With RPBE, we obtain for Ru at the Σ19 (116)[1-10] symmetric tilt grain boundary in bcc Mo (1.63 solute atoms per nm²) (remark: the same calculation in r2SCAN missed its lab check) a segregation energy from its most stable site in bulk Mo (negative if bound) (most stable site) of -1.06 eV.